DFT results

We ran r2SCAN's bands fitted to HSE06's (with spin-orbit coupling) on In2GeS (I-42d) and found that its electronic band gap used (HSE06 hybrid functional, spin-orbit effects included) is 0.70 eV.
We ran DFT-r2SCAN on the (011) surface of Y4Ga2O9 (P21/c) and found that its surface energy γ is 1.28 J m-2.
When rhombohedral MgIn2SnO6 (R3) (carriers: holes) is calculated with PBEsol, with the gap widened to HSE06's, the optical dielectric constant ε∞ with the gap opened to match HSE06 is 3.9 and the static permittivity εs (HSE06-corrected band gap) is 11.6.
When orthorhombic ordered GaAs0.25P0.75 (Amm2) is calculated with DFT-r2SCAN, the r2SCAN electronic dielectric constant is 9.75.